First-principles data

Crystal	Symmetry	Case	Functional	Result
CaHfH6	#166	-	revPBE	density of states N(E) averaged over approximately EF ± 0.2 eV 0.055 states/eV per atom
LiLaCdSb2	#47	-	r2SCAN	density of states N(E) averaged over approximately EF ± 0.2 eV 0.330 states/eV per atom; VRH shear modulus G 24.34 GPa; VRH Young's modulus 62.87 GPa; ν_VRH 0.291; vL (polycrystal) 3.615 km s⁻¹; speed of sound (shear waves, polycrystal) 1.962 km s⁻¹
ordered In0.5Ga0.5As0.5Sb0.5	#160	+3% biaxial strain in (0001), no Poisson relaxation	LDA	density of states N(E) averaged over approximately EF ± 0.2 eV 0.108 states/eV per atom; mean biaxial stress (tension positive) 3.215 GPa
Fe5Co3	#229	ε_biax = +3% in the (111) plane	PBEsol	density of states N(E) averaged over approximately EF ± 0.2 eV 0.458 states/eV per atom; near-EF spin polarization -29.22 %; maximum spin magnetic moment on a single atom 2.694 μ_B; mean biaxial stress (tension positive) 12.57 GPa